First-principles data

crystal, symmetry, functional, remark, formation energy from the elements [eV atom⁻¹]
Mo2SeTe3, C2/m, r²SCAN, doubtful: it includes the strain energy of another functional's geometry, -0.40